First-principles data

Crystal, Space group, Method, B_0 [GPa]
ullmannite-type IrSbSe, P213, r²SCAN, 142